Calculated properties

Within DFT (LDA), Ba2LiCu (P4/mmm) is found to have a density of states within about 0.2 eV of the Fermi level of 0.934 states/eV per atom.